When the (001) surface of IrPTe (P213) (6.0 Å film) is calculated with r²SCAN, the surface energy is 1.09 J/m2.

When a neutral hafnium antisite on the cobalt site (9-fold site) in trigonal HfCoAl (P31m) (27-atom cell, from the pure elements) is calculated with MS-PBEl (remark: doubtful: it includes the strain energy of another functional's geometry), the defect formation energy is 2.97 eV.